First-principles data

At the HSE06 level, one F atom replacing one O atom in amorphous In-Ga-Zn oxide (In:Ga:Zn atomic ratio 5:1:6) (at an O site originally bonded to Zn at 1.99 Å, In at 2.05 Å, Zn at 2.12 Å, In at 2.31 Å, Fermi level at the conduction band minimum, against ½F2 and ½O2) (remark: a learned potential made the glass; not checked against measurements; one site in one model) shows an E_form, charge state +1 of -1.42 eV.
According to r2SCAN+rVV10, the reaction Si-F + NH3 → Si-NH2 + HF of one molecule with one Si-F bond in F-doped silicon oxide (SiOF) with 7 at.% F (amorphous Si₃₆F₈O₆₈ model) (at one 1.58 Å bond picked for a low transition state, with the attacked Si bonded to F at 1.58, O at 1.60, O at 1.61 and O at 1.62 Å, and the leaving F to Si at 1.58 Å, the 1st of 2 such) (remark: this method missed its lab check on reaction energies; the glass is a bond-switching model) has a ΔEr (free gas + empty glass → reacted glass + free gaseous byproduct, < 0 if favorable) of 0.70 eV.
At the HSE06 on r2SCAN geometries level, a Zn atom (bonded to 6 O; 3.95 Å from the defect) at an O vacancy (charge 0; the missing O was bonded to 2 In and 1 Ga; nearest metals Ga at 1.8 Å, In at 1.8 Å, In at 2.7 Å, Ga at 2.9 Å and Zn at 3.3 Å) in amorphous InGaZnO₄ with a low mass density of 5.53 g cm⁻³ (remark: such values missed their lab check; a learned potential made the glass) shows a ⁶⁷Zn C_Q of -29.7 MHz.
At the HSE06 on r2SCAN geometries level, an In atom (bonded to 5 O at 2.05 to 2.23 Å) in amorphous oxide of In and Zn in the atomic ratio 1:1 (defect-free, quenched sample 4) (remark: such values missed their lab check, which had only other elements; a learned potential made the glass) shows a C_Q(¹¹⁵In) of 426 MHz.
At the LAK on r2SCAN geometries level, a Zn atom (neighbours O at 1.89, 2.00, 2.00 and 2.04 Å; H at 1.95 Å; nearest metal Zn at 2.96 Å; 1.95 Å from the defect) at interstitial H (charge 0; as H on metal; nearest metals Zn at 1.7 Å, Zn at 2.0 Å, In at 3.1 Å, Ga at 3.1 Å and Zn at 3.3 Å) in a-InGaZnO (In:Ga:Zn = 2:1:2) (remark: a learned potential made the glass; the structure isn't a minimum in HSE06; this form is never the stable one in HSE06) shows a s-projected atomic spin population (PAW sphere) of -0.007 electrons, an on-site p spin magnetisation within the PAW radius of -0.004 electrons and a d contribution to the atomic spin moment inside the PAW sphere of 0.043 electrons.
According to r2SCAN+rVV10, NH adsorbed on β-Si3N4(0001) with 6.0 NH2 and 6.0 NH per nm² (coverage 0.67 per nm², intact) (remark: not checked against measurements; at best metastable, as a reacted form is lower in r2SCAN+rVV10) has a ΔE_ads (negative means binding) of -1.22 eV.
According to ωB97X-D3(BJ), the bimolecular oxidative-addition reaction between IrCl(CO)₂(g) and SiH₂Cl₂(g) producing Ir(SiH₂Cl)Cl₂(CO)₂(g) has a r_Si–Cl (broken bond, product geometry) of 3.44 angstrom, a MBO(Si···Cl) for the cleaved bond in the product of 0.07, a length of the new iridium–silicon bond in the reaction product of 2.33 angstrom, an Ir-Si Mayer BO (bond formed, product) of 0.88, a length of the new iridium–chlorine bond in the reaction product of 2.30 angstrom and an Ir-Cl Mayer BO (bond formed, product) of 0.81.
At the optB88-vdW//rev-vdW-DF2 level, Mo(C₂H₄)I₃* dissociation into MoI₃* and C₂H₄* on Mo(110) (remark: the same calculation in rev-vdW-DF2 missed its lab check; the barrier may be far too high, as the path may not begin at the reactant's lowest pose; only an estimate, as no saddle converged) shows an ETS − EIS, with the adsorbed reactant as initial state of 0.60 eV.
According to r2SCAN, cleavage through a sheet of Pd on Al sites in the (111) plane of Al in Fm-3m (3.63 Pd per nm² or 1 per 4 primitive cells of the plane, neutral cell, cut between atomic planes 2.30 Å apart, with Pd on the relaxed surface after cleaving) has a QTAIM atomic charge q(Pd) of -1.77 e, a nearest Pd–Al separation of 2.625 angstrom and a Pd height above the topmost host atom of -0.24 angstrom.
According to r2SCAN, antipolar orthorhombic (Pbca) HfO₂ doped with 18.8 cat.% In, charge-compensated by oxygen vacancies on 4.69% of the O sites (stress-free, one quasi-random Hf26In6O61 cell) (remark: not checked against measurements) has a relative energy (polar Pca2_1 phase = 0) of -3.1 meV per formula unit.
At the LC-ωPBE-D3(BJ)/SMD//B3LYP-D4 with no outer waters level, the aqueous conversion of [La(HO2)2(H2O)5]⁺ (distorted tricapped trigonal prismatic, singlet, ligand bound by 2 O and 2 OH, protonated at coordinated O ×2) to [La(HO2)2(H2O)6]⁺ (capped square antiprismatic, singlet, ligand bound by 2 O and 1 OH, protonated at O and coordinated O) (balanced by liquid water; ligand, in any protonation state: peroxide) (remark: not checked against measurements) shows a ΔG° at 25 °C of 22.2 kJ/mol.
According to B2GP-PLYP-D3(BJ)//ωB97X-D3(BJ), the gas-phase ion-pair formation e⁻ + Si(NMe2)3(OMe) → Si(NMe2)3⁺ + OCH3⁻ + e⁻ (remark: not checked against measurements) has an Eth (thermochemical, 0 K) of 8.48 eV.
According to CCSD(T)//ωB97X-D3(BJ), the gas-phase dissociative electron attachment e⁻ + InMe(NH2) → InMe + NH2⁻ (remark: not checked against measurements) has an Eth (thermochemical, 0 K) of 0.87 eV.
According to r2SCAN, rhodium diffusion by exchange with a vacancy in Al₃Sc (scandium trialuminide) in Pm3̄m (on Al's site, paired with a vacancy of Al) (remark: not checked against measurements; activation energies built on it missed their lab check) has an activation energy for migration in three dimensions of 1.63 eV and an energy of the highest solute–vacancy exchange transition state above the lowest-energy solute–vacancy pair of 1.63 eV.
According to ωB97M-V//ωB97X-D3(BJ), the gas-phase reaction Ru(cyclo[CHCHCHCHN])(EtCp) + Si(OH)(NH2)3 → Ru(OSi(NH2)3)(EtCp) + cyclo[CHCHCHCHNH] (second reactant: a molecular model of a silanol on nitride; surface modeled: silicon nitride) (remark: another of the model's groups binds in the highest saddle, which may lie too low) has a ratio of the Eckart tunneling-corrected to the uncorrected rate constant for the highest TS at 100 °C of 1, a ratio of the Eckart tunneling-corrected to the uncorrected rate constant for the highest TS at 200 °C of 1, a ratio of the Eckart tunneling-corrected to the uncorrected rate constant for the highest TS at 300 °C of 1 and a ratio of the Eckart tunneling-corrected to the uncorrected rate constant for the highest TS at 400 °C of 1.
At the r2SCAN level, a Ge dangling bond with three Ge back-bonds in the near-interface region of Ge(001) covered by GeO₂ (1.5 Å into the Ge from interface 2, total charge 0, reaction: Ge-H → bare Ge + H in a nearby bond) (remark: one path at one site in one model; may include a change elsewhere in the stack; more than one step, with one saddle converged; not checked against measurements) shows a forward activation energy of 1.63 eV.